DFT results

| Crystal | Space group | Method | Result | experiment |
|---|---|---|---|---|
| Tl3SI | R3c | r2SCAN+rVV10 | theoretical minimum direct band gap 1.55 eV | - |
| pyrochlore Sc2Si2O7 | Fd-3m | HSE | theoretical minimum direct band gap 5.75 eV | - |
| chalcopyrite GaCuS₂ | - | HSE | theoretical minimum direct band gap 2.15 eV; density 4.33 g/cm^3; signed distance to the hull of all other phases (positive above) -103 meV/atom | band gap = 2.38 eV (chalcopyrite, 298 K), density = 4.38 g/cm³ (chalcopyrite, 298 K) |
| CrSI | F-43m | HSE | theoretical minimum direct band gap 2.04 eV | - |